Computed values

At the transition-state theory on rev-vdW-DF2 with r2SCAN+rVV10's prefactor level, a single O adatom on clean NiSi(010) (Pnma setting with b as the shortest axis) (remark: the same calculation in r2SCAN+rVV10 missed its lab check on barriers; probably depends on the cell's size; the thin slab distorts; the surface is metastable, as it has a lower form) shows a per-path rate constant for hopping in the direction with the second-lowest barrier at 25 °C of 1.4e-33 s⁻¹, a per-path rate constant for hopping in the direction with the second-lowest barrier at 100 °C of 2.1e-24 s⁻¹, a per-path rate constant for hopping in the direction with the second-lowest barrier at 250 °C of 6.4e-14 s⁻¹ and a per-path rate constant for hopping in the direction with the second-lowest barrier at 400 °C of 4.1e-08 s⁻¹.

At the ωB97X-D3(BJ) level, gaseous Co(CO)2(NO)(py) (name: dicarbonyl(nitrosyl)(pyridine)cobalt) shows a Hirshfeld charge on Co of 0.02 e, a stockholder (Hirshfeld) charge on each carbon monoxide ligand of -0.02 e, a Hirshfeld group charge of the nitrosyl of -0.22 e and a Hirshfeld charge of the py ligand of 0.24 e.

At the r2SCAN ΔSCF on r2SCAN+rVV10 geometries level, a surface Ru atom (bonded to H and 9 Ru; level with the adsorbate-free surface's top heavy atom) beside intact adsorbed Hf(OiPr)4 on clean Ru(0001) (0.63 nm⁻² coverage) (remark: its lab check passed, but had no case like this) shows a Ru 3d5/2 BE (vs. E_F, one-point calibration to experiment) of 279.64 eV, a binding energy offset of the ruthenium 3d5/2 photoemission peak from the substrate's own peak of -0.36 eV, an initial-state term of ΔE_B(Ru 3d5/2) relative to the substrate line of -0.30 eV and a core-hole screening contribution to the Ru 3d5/2 BE shift relative to the substrate signal of -0.06 eV.

According to r2SCAN on HSE06 geometries, the Ga-Zr pair (Ga_Si–Zr_Si) in α-quartz SiO2 (charge 0, spin 1/2, about C1 symmetry, nucleus: Ga with 4 O at 1.75 to 1.93 Å, part of the defect, 1.93 Å from the atom with the most spin) (remark: HSE06, which gave the structure, may spread the hole too far; the isotropic part lacks core polarization; in a test radical the isotropic part was over 25% off the all-electron value) has a ⁶⁹Ga isotropic hyperfine coupling of -76.5 MHz and a Ga-69 dipolar hyperfine constant A_dip (A∥ = A_iso + 2A_dip) of -1.12 MHz.

According to LAK on r2SCAN geometries, an In atom (bonded to 6 O; to 5 O without the defect; 2.96 Å from the defect) at an O vacancy holding two H (charge +2; as one H on metal and a hydroxyl; the missing O was bonded to 2 In and 2 Zn; nearest metals Zn at 2.2 Å, In at 2.2 Å, Zn at 2.3 Å, In at 2.6 Å and In at 2.9 Å) in In-Zn-O in the amorphous phase (In:Zn at. ratio 2:1) (remark: such values missed their lab check, which had only other elements; a learned potential made the glass; includes a lasting rearrangement of the glass) has a quadrupole coupling constant C_Q of ¹¹⁵In of 378 MHz.

At the DFT (PBEsol) level, an anatase-based superlattice with TiO2 and SnO2 layers parallel to the (100) plane (2 and 1 cation planes in turn, stress-free, space group Imma) (remark: not checked against measurements) shows a minimum Γ-point optical phonon wavenumber (36-atom cell, without LO/TO splitting) of 79 cm⁻¹ and a highest optical phonon frequency at q = 0 (36-atom cell, no non-analytical correction) of 827 cm⁻¹.

At the r2SCAN+rVV10 level, an N atom (in C4H12NSi; bonded to 2 C and Si, and to Ti of the surface) of the adsorbed product of the step SiH2(NEt2)2 → SiH2(NEt2)* + NEt2* on clean (100) surface of TiN (0.86 nm⁻² coverage) (remark: the program warned about the relaxation's electronic state; the product may have lower forms) shows a length of the N–C bond of 1.48 Å, a length of the N–Si bond of 1.75 Å, an adsorbate–surface N–Ti bond length of 2.53 Å and a z − z(top heavy atom of the adsorbate-free surface) of 2.4 Å.

According to HSE06 on r2SCAN geometries, an O atom (bonded to 2 In and 1 Ga; 3.90 Å from the defect) at an O vacancy (charge +2; the missing O was bonded to 2 In and 2 Zn; nearest metals Zn at 2.2 Å, In at 2.5 Å, Zn at 2.6 Å, In at 2.7 Å and Zn at 3.6 Å) in amorphous In-Ga-Zn-O (In:Ga:Zn = 3:1:1) (remark: such values missed their lab check; a learned potential made the glass) has a ¹⁷O quadrupole coupling constant (C_Q) of 6.30 MHz.

According to r2SCAN with half a core hole, an O atom (neighbours In at 2.08 Å (which has 6 O), In at 2.09 Å (6 O), In at 2.14 Å (6 O)) in amorphous In-Ga-Zn oxide (In:Ga:Zn = 2:3:1) (defect-free, quenched sample 7, 1 eV broadening, energy scale calibrated to ZnO's measured peak) (remark: such values missed their lab check; a learned potential made the glass) has an O K-edge onset energy (σ = 0.25 Mb) of 531.62 eV, a centroid energy of the O K-edge absorption spectrum between 528 and 548 eV of 538.54 eV, an energy of the 1st of 2 peaks in the oxygen K-edge X-ray absorption spectrum of 533.4 eV and an O K-edge absorption peak energy (2nd of 2 peaks) of 538.3 eV.

At the DFT (PBEsol) level, the band of the symmetric Si-C stretch of CH3 bonded to Si (one mode per cell) at the reacting site after the step O-H* + SiMe3(NMe2) → O-SiMe3* + HNMe2 on hydroxylated monoclinic ZrO2(001), with 7.5 bridging OH per nm² (1.1 nm² cell) (remark: such values missed their lab check in r2SCAN+rVV10; the product may have lower forms) shows a harm. freq. of 609 cm⁻¹.

According to HSE06 hybrid DFT, Zn on Si's site in 3C-SiC (space group F-43m) (3C polytype, charge 0, spin 1, about C3v symmetry, nucleus: Si with 4 C at 1.85 to 1.89 Å, 1.85 Å from the atom with the most spin, mean of 3 alike) (remark: the isotropic part lacks core polarization) has a Fermi-contact hyperfine coupling a for silicon-29 of 11.2 MHz and an anisotropic ²⁹Si hyperfine constant b (A∥ = a + 2b) of 0.18 MHz.

At the HSE06 hybrid DFT level, the Al-Ta pair (Al_Hf–Ta_Hf) in HfZrO4 (space group Pc, no. 7) (polar orthorhombic phase, Hf and Zr in alternate (001) planes, charge +1, spin 1/2, about C1 symmetry, nucleus: Ta with 7 O at 1.92 to 2.28 Å, part of the defect, 4.18 Å from the atom with the most spin) (remark: transition-metal guests' couplings missed their lab check; the PAW potential made test molecules' isotropic parts too large; the isotropic part lacks core polarization; in a test radical the isotropic part was over 25% off the all-electron value) shows a ¹⁸¹Ta hyperfine matrix eigenvalue with the smallest absolute value of -0.32 MHz, a principal ¹⁸¹Ta HFCC (second largest in magnitude) of -0.52 MHz and a ¹⁸¹Ta A-tensor principal component with the largest absolute value of 0.57 MHz.

According to B2GP-PLYP-D3(BJ)//ωB97X-D3(BJ), gaseous SbMe2(NEt2) (name: (diethylamido)dimethylantimony) (remark: not checked against measurements) has a vertical ionisation energy (VIE) of 7.58 eV and an AIE of 7.08 eV.

At the r2SCAN meta-GGA level, amorphous Ru50Zr50 with one Ru atom replaced by Hf (mean across local environments, one per site) (remark: not checked against measurements; a learned potential made the glass) shows an E_f of the substitutional defect relative to bulk Hf and bulk Ru of 0.80 eV.

At the transition-state theory on RPBE//r2SCAN+rVV10 level, the reaction Si3H8(g) → Si3H7* + H* (dissociative adsorption) at neighbouring atoms of two dimers in one row (bare Si and bare Si) on otherwise H-passivated Si(001)-2×1 surface (2.36 nm² supercell) (remark: r2SCAN+rVV10 missed its lab check on barriers) shows a log10 of the reaction rate per free site in s⁻¹ from the gas at 1 Torr and 400 °C of -1.6, a log10 of the reaction rate per free site in s⁻¹ from the gas at 1 Torr and 600 °C of -1.1, a log10 of the reaction rate per free site in s⁻¹ from the gas at 1 Torr and 800 °C of -0.8 and a log10 of the reaction rate per free site in s⁻¹ from the gas at 1 Torr and 1000 °C of -0.6.

At the r2SCAN meta-GGA level, diffusion of the interstitial O along the Σ7 (321)[-111] symmetric tilt grain boundary in CsCl-type RuAl (remark: not checked against measurements) shows an E_seg relative to the same defect in bulk RuAl (negative = bound) of -1.00 eV.